DFT results

We ran optB88-vdW//rev-vdW-DF2 on *Mo(NH2)(PF3)3 → *Mo(NH2)(PF3)2 + *PF3 on β-Mo2N(001) (Mo/N-terminated) (remark: this method puts whole depositions too far uphill) and found that its reaction energy (each species adsorbed separately) is 0.27 eV. We ran rev-vdW-DF2//r2SCAN+rVV10 on the etch step (*Ge)(*GeF)2GeF + F(g) → (*GeF)2GeF2 + *Ge• (F• breaking the Ge-Ge back bond) on F-terminated Ge(110) with one F per top-layer Ge atom (1.36 nm^2 surface supercell) (remark: not checked against measurements) and found that its reaction energy (from the separated reactants to the product) is -3.26 eV. When the reaction ZrCp2Cl2* + AlH3* → ZrCp2Cl* + AlH3Cl* on Al-terminated D023-ZrAl3(110) is calculated with r2SCAN+rVV10//rev-vdW-DF2 (remark: this method puts whole depositions too far uphill), the reaction energy (each species adsorbed separately) is -0.14 eV. When CH3OH* → CH3O* + H* on Ir(111) with 2.5 Me-amd per nm² (1.61 nm² cell, Me-amd: N,N'-dimethylacetamidinate) is calculated with rev-vdW-DF2 (remark: not checked against measurements), the reaction energy (each species adsorbed separately) is 0.12 eV. When the reaction Si-CH3 + CH3OH → Si-OCH3 + CH4 of one molecule with one Si-CH3 bond in porous organosilica glass (SiCOH) with Me/Si = 2/3 (simulation cell: Si27C18O45H54) (a single 1.84 Å bond, picked for its low TS energy, between the attacked Si (bound to 3 O, 1 C) and the leaving C (bound to 3 H, 1 Si, angles to the bond 110°, 111°, 111°)) is calculated with PBE0-D3(BJ) on r2SCAN+rVV10 geometries (remark: the same calculation in r2SCAN+rVV10 missed its lab check on reaction energies; the glass is a bond-switching model), the reaction energy (from the free gas and the empty glass, with the by-product removed to the gas, negative if favourable) is -1.16 eV. When the ligand transfer F* + AlCl(CH3)2 → CH3* + AlFCl(CH3), which hands CH3 to a top Al atom (originally bonded to 2 O and 2 F; already with 2 CH3 in place of as many F) on α-Al2O3(0001) slab with a fluorinated surface holding 10.2 F per nm² (1.37 nm^2 surface supercell) is calculated with ωB97M-V//r2SCAN+rVV10 (remark: not checked against measurements; other bonds change too; the product has a lower form; the starting surface has a lower form), the reaction energy (from the separated reactants to the separated products) is 3.24 eV and the desorption energy of the gaseous product is 2.57 eV. We ran r2SCAN+rVV10 on the reaction Si-N + HBr → Si-Br + H-N of one molecule with one Si-N bond in Hf2Si2O5N2 glass (at one 1.75 Å bond picked for a low transition state and as typical, with the attacked Si bonded to 2 O and 2 N, and the leaving N to 3 Si at angles of 110° and 120° to the bond) (remark: this method missed its lab check on reaction energies; a learned potential made the glass; other bonds change too; the search is unsure in glasses with a metal; the attacked bond doesn't fully break) and found that its reaction energy (from the free gas and the empty glass, negative if favourable) is 0.91 eV. When the reaction Si-O + HF → Si-F + H-O of one molecule with one Si-O bond in amorphous La2Si2O7 (mean over 3 typical bonds) is calculated with r2SCAN+rVV10 (remark: this method missed its lab check on reaction energies; a learned potential made the glass; the search is unsure in glasses with a metal; many such bonds gave no path; at some sites the attacked bond doesn't fully break), the reaction energy (from the free gas and the empty glass, negative if favourable) is 0.15 eV. We ran rev-vdW-DF2 on the reaction Ta((CH3)3CN)(N(CH3)2)3* → Ta(CH3C(CH2)(CH3)N)(N(CH3)2)3* + H* on N-terminated ε-TaN(10-11) (remark: this method puts whole depositions too far uphill) and found that its reaction energy (each species adsorbed separately) is -0.73 eV. When the reaction AlH2(N(CH3)2)* → AlH2* + N(CH3)2* on Al/Cu-terminated θ-CuAl2(101) is calculated with optB88-vdW//rev-vdW-DF2 (remark: this method puts whole depositions too far uphill), the reaction energy (each species adsorbed separately) is 0.41 eV. We ran RPBE//rev-vdW-DF2 on scission of surface-bound SiI2CH2CHCH2 into surface-bound CH2CHCH2 and SiI2 on the Co/Si termination of CoSi2(110) (remark: not checked against measurements; an adsorbate has partly split) and found that its reaction energy (each species adsorbed separately) is 0.37 eV. When the reaction cyclo[C(CH3)(NCH3)N(CH3)SiH]* → SiHC(CH3)(NCH3)2* on Ni/Si-terminated NiSi(010) (axes b < a < c) is calculated with optB88-vdW//rev-vdW-DF2 (remark: not checked against measurements), the reaction energy (each species adsorbed separately) is -0.21 eV. When the reaction SiH2(g) → SiH2* (addition to dangling bonds; one Si atom bonds to the bare site) at a bare C atom on otherwise H-covered diamond(001)-2×1 (a neighbouring C bears H, 1.01 nm² cell) is calculated with RPBE//r2SCAN+rVV10 (remark: not checked against measurements; a structure isn't fully relaxed), the reaction energy (from the separated reactants to the product) is -2.26 eV. When the etch step (*N)SiF3 + HF(g) + NH3(g) → *NH + NH3(g) + SiF4(g) (HF breaking the last Si-N back bond, with NH3 as the proton's relay; once the site has reacted with 2 HF) on a-Si3N4 (NH2 areal density = 4.3 nm⁻², NH areal density = 4.3 nm⁻²) (reaction site: Si, initial bonds to F: 1.58, 1.58 and 1.58 Å, to N: 1.67 Å, bond broken: 1.67 Å, cell area: 1.16 nm²) is calculated with HSE06-D3(BJ)//r2SCAN+rVV10 (remark: not checked against measurements; its edge-sharing tetrahedra may be unusually reactive; one patch of a glass that a learned potential made; one site of one small amorphous model; the surface is metastable, as it has a lower form), the reaction energy (from the separated reactants to the separated products) is 0.03 eV, the reaction energy (from the separated reactants to the adsorbed products, before desorption) is -0.70 eV and the desorption energy of both gaseous products is 0.74 eV. We ran RPBE//rev-vdW-DF2 on the reaction AlH(N(CH3)2)2* → AlH(N(CH3)2)* + N(CH3)2* on Al-terminated Ni2Al3(10-11) (remark: this method puts whole depositions too far uphill) and found that its reaction energy (each species adsorbed separately) is -0.04 eV. We ran r2SCAN+rVV10 on the reaction C5H5* → C5H4* + H* (ligand's decomposition on a metal; following CpH → C5H5* + H) on bare W(110) facet (periodic surface cell, 1.13 nm²) (remark: not checked against measurements) and found that its reaction energy is -0.11 eV and its reaction energy (to the product, at the best site found) is -0.39 eV.